DFT results

Q: What does LDA + Kubo-Greenwood on PBEsol geometries give for randomly distributed substitutional Zr on Al sites in Al (Fm-3m) (concentration of 12.0 per 100 host sites, no thermal vibrations, isotropic average)?
A: The ρ_0 is 66.9 uOhm cm and the specific residual resistivity of the defects ρ_0/c is 5.6 μΩ cm per % of sites.

Q: What does PBEsol + Kubo-Greenwood give for randomly placed Mn atoms on Ru sites in Ru (P63/mmc) (12.0 per 100 lattice sites, begun with parallel moments, atoms at rest, averaged over directions, two spin channels in parallel) (remark: spin mixing could raise it; functionals differ widely on it; some moments ended antiparallel, which may not be the lowest order)?
A: The ρ_0 is 3.3 uOhm cm and the specific residual resistivity of the defects ρ_0/c is 0.28 μΩ cm per % of sites.

Task: estimate the r2SCAN + Kubo-Greenwood on PBEsol geometries result for randomly located oxygen interstitial defects (O_i) in CoSi (P2₁3) (c = 3.1/100 per lattice site, FM starting guess, static ions, averaged over current directions, 1/ρ = 1/ρ_↑ + 1/ρ_↓) (remark: not checked against measurements; spin mixing could raise it; unreliable and perhaps mostly an artifact, as the method gives even the perfect crystal a sizable resistivity; the host has few or slow carriers, so it may be off severalfold; this functional tends to overestimate metals' moments).
Answer: ρ_0 605 uOhm cm and specific residual resistivity of the defects ρ_0/c 190 μΩ cm per % of sites

Q: What does r2SCAN + Kubo-Greenwood on PBEsol geometries give for randomly distributed substitutional Cu on Ni sites in NiSi (Pnma) (c = 3.1/100 per lattice site, or 6% relative to Ni sites only, static ions, directional average) (remark: the extrapolation to zero broadening is over 20% unsure; may be somewhat high, as the method gives the perfect crystal a resistivity too)?
A: The ρ_0 is 5.8 uOhm cm and the specific residual resistivity of the defects ρ_0/c is 1.9 μΩ cm per % of sites.

Task: estimate the PBEsol + Kubo-Greenwood result for randomly placed Rh atoms on Cu sites in Cu (Fm-3m) (2.9 per 100 lattice sites, atoms at rest, averaged over directions).
Answer: ρ_0 9.6 uOhm cm and specific residual resistivity of the defects ρ_0/c 3.3 μΩ cm per % of sites

Task: estimate the PBEsol + Kubo-Greenwood result for randomly distributed substitutional Sb on Si sites in CoSi₂ (Fm-3m) (c = 12.1/100 per lattice site, or 18% relative to Si sites only, static ions, directional average) (remark: the extrapolation to zero broadening is over 20% unsure).
Answer: ρ_0 18.0 uOhm cm and specific residual resistivity of the defects ρ_0/c 1.5 μΩ cm per % of sites

Task: estimate the LDA + Kubo-Greenwood on PBEsol geometries result for a-Ni₄₅Al₃₀N₂₅ (quenched from the melt, spins initialised parallel, no thermal vibrations, 1/ρ = 1/ρ↑ + 1/ρ↓) (remark: the same calculation in PBEsol missed its lab check on glasses; spin mixing could raise it; the true value may be far higher, owing to localization; its elements have begun to separate, so it may depend on the cell's size; a learned potential made the glass).
Answer: ρ_res 279 uOhm cm

Task: estimate the r2SCAN + Kubo-Greenwood on PBEsol geometries result for randomly located silicon vacancy defects (V_Si) in Ti₅Si₃ (P6₃/mcm) (Mott two-current model, 6.2 in every 100 lattice sites, equivalent to 17% of Si sites, spins initialized ferromagnetically, lattice vibrations neglected, direction-averaged) (remark: spin mixing could raise it; the host has few or slow carriers, so it may be off severalfold; some moments ended antiparallel, which may not be the lowest order; this functional tends to overestimate metals' moments; relaxed without spin).
Answer: ρ_0 176 uOhm cm and specific residual resistivity of the defects ρ_0/c 28 μΩ cm per % of sites

Task: estimate the PBEsol + Kubo-Greenwood result for randomly distributed substitutional Cl on Si sites in TiSi₂ (Fddd) (c = 2.9/100 per lattice site, or 4% relative to Si sites only, static ions, directional average) (remark: the extrapolation to zero broadening is over 20% unsure).
Answer: ρ_0 41.8 uOhm cm and specific residual resistivity of the defects ρ_0/c 15 μΩ cm per % of sites

Task: estimate the LDA + Kubo-Greenwood on PBEsol geometries result for randomly distributed substitutional Ti on Al sites in RuAl (Pm-3m) (c = 2.8/100 per lattice site, or 6% relative to Al sites only, static ions, directional average).
Answer: ρ_0 9.4 uOhm cm and specific residual resistivity of the defects ρ_0/c 3.3 μΩ cm per % of sites

Task: estimate the LDA + Kubo-Greenwood on PBEsol geometries result for randomly distributed substitutional Si on Y sites in YSi (Cmcm) (c = 6.2/100 per lattice site, or 12% relative to Y sites only, static ions, directional average) (remark: many defects may have changed form on relaxing).
Answer: ρ_0 142 uOhm cm and specific residual resistivity of the defects ρ_0/c 23 μΩ cm per % of sites

Task: estimate the PBEsol + Kubo-Greenwood result for randomly distributed substitutional Si on Al sites in IrAl (Pm-3m) (c = 6.1/100 per lattice site, or 12% relative to Al sites only, static ions, directional average) (remark: the extrapolation to zero broadening is over 20% unsure; unreliable and perhaps mostly an artifact, as the method gives even the perfect crystal a sizable resistivity; a cell changed shape, which a film might not allow).
Answer: ρ_0 4.5 uOhm cm and specific residual resistivity of the defects ρ_0/c 0.73 μΩ cm per % of sites